Computed values

formula, space group, case, theory, r.m.s. atomic displacement √⟨u²⟩ relative to the lattice sites [Å], "largest principal strain against the equal-volume perfect lattice in any cell, good to 2 points [%]"
Ru, No. 194, "niobium atoms randomly occupying ruthenium lattice sites, 3.1 defects per 100 lattice sites", PBEsol, 0.03, 0.1